Calculated properties

formula; space group; system; method; remark; isotropic ²⁷Al HFCC [MHz]; axial part b of the aluminum-27 hyperfine interaction (A∥ = A_iso + 2b) [MHz]
wurtzite aluminum nitride; P63mc; pair made of Ga at the Al position and C at the N position, charge 0, spin 1/2, about C1 symmetry, nucleus: Al with 3 N at 1.87 to 1.92 Å and 1 C at 1.95 Å, 1.95 Å from the atom with the most spin; PBEsol on HSE06 geometries; the isotropic part lacks core polarization; -2.81; 6.05